Crystal & System & Theory & Remark & Result \\
\hline
dissociative electron capture by gaseous S$_2$F$_2$ to give SF⁻ and SF & parent molecule: disulfur difluoride & B2GP-PLYP-D3(BJ)//ωB97X-D3(BJ) & not checked against measurements & thermochemical threshold energy at 0 K 1.04 eV \\
Ir(CH$_2$CHCH$_2$)(CO)$_2$* → Ir(CO)$_2$* + CH$_2$CHCH$_2$* on Ir(211) & - & harmonic transition-state theory on r2SCAN+rVV10//rev-vdW-DF2 & the same calculation in rev-vdW-DF2 missed its lab check on barriers & log10 of the forward rate constant in s⁻¹ (200 °C) 9.7; log10 of the forward rate constant in s⁻¹ (300 °C) 10.4; log10 of the forward rate constant in s⁻¹ (400 °C) 10.8; log10 of the backward rate constant in s⁻¹ (300 °C, per site at unit coverages) 3.0 \\
pristine (010) facet of Pnma NiSi (smallest lattice constant b) & O atom (bonded to S, and to Si of the surface) of intact adsorbed SOCl2, surface coverage 0.89 nm⁻² & r2SCAN+rVV10 & the thin slab distorts; the surface is metastable, as it has a lower form; at best metastable, as a reacted form is lower & bond length O-S 1.58 Å; bond length O-Si (to the surface) 1.74 Å; height above the adsorbate-free surface's top heavy atom 1.6 Å \\
InGaZnO$_4$ (amorphous, quench rate = 3 K/ps) & Ga atom (neighbours O at 1.80, 1.84 and 1.93 Å; H at 1.65 Å; nearest metal Zn at 3.05 Å; 1.65 Å from the defect) at an O vacancy holding one H (charge +1; as H on metal; the missing O was bonded to 1 In, 1 Ga and 2 Zn; nearest metals Ga at 1.9 Å, Zn at 2.1 Å, Zn at 2.5 Å, In at 2.6 Å and Ga at 3.5 Å) & HSE06 ΔSCF on r2SCAN geometries & not checked against measurements; a learned potential made the glass; without the cell's charged background, about 0.2 eV higher per unit of positive charge & core-level Ga 2p binding-energy shift (relative to its element's mean in the defect-free film) -0.03 eV \\
CH$_3$OH* → CH$_3$* + OH* on Mo(321) & - & r2SCAN+rVV10//rev-vdW-DF2 & not checked against measurements & reaction energy (each species adsorbed separately) -2.55 eV \\
aniline adsorbed on hydroxylated β-Ga2O3(010), with 5.8 terminal OH and 5.8 bridging OH per nm² & coverage 0.73 per nm², intact & r2SCAN+rVV10 & - & shortest bond from adsorbate N to surface Ga 2.18 Å; shortest hydrogen bond (N-H···O, from the adsorbate's H to the acceptor) 2.16 Å; largest change in C-N bond length on adsorption 0.037 Å; largest change in N-H bond length on adsorption 0.012 Å \\
atomic O adsorbed on bare α-MoO3(010) & coverage 0.77 per nm² & rev-vdW-DF2//r2SCAN+rVV10 & not checked against measurements & adsorption energy (negative if bound) -2.39 eV; adsorption energy (against half a free O2 molecule) 0.69 eV \\
an isolated pair of neutral S and Cl atoms & lowest electronic state found, head-on collision, by centre-of-mass energy & scalar-relativistic PBE0 & not checked against measurements & distance of closest approach (at 1 eV) 1.548 Å; distance of closest approach (at 3 eV) 1.487 Å; distance of closest approach (at 10 eV) 1.356 Å; distance of closest approach (at 30 eV) 1.179 Å; distance of closest approach (at 100 eV) 0.936 Å; distance of closest approach (at 300 eV) 0.666 Å \\